Compound	Case	Method	Remark	Initial-state In 1s core-level shift (CLS) from the mean In binding energy in the defect-free film [eV]	In 1s binding energy shift in the initial-state approximation, relative to the same atom without the defect [eV]
InGaZnO4 in a low-density amorphous state at 4.75 g/cm³	In atom (bonded to 6 O; 3.63 Å from the defect) at an O vacancy holding one H (charge -1; as H on metal; the missing O was bonded to 2 Ga and 1 Zn; nearest metals Zn at 1.7 Å, Ga at 1.7 Å, Ga at 2.9 Å, Ga at 3.5 Å and In at 3.8 Å)	r2SCAN	not checked against measurements; a learned potential made the glass; metals trap two of the electrons, and in HSE06 such forms are almost never as stable as charge +1; without the cell's charged background, about 0.2 eV higher per unit of positive charge; with the core hole its sign may differ	0.07	-0.03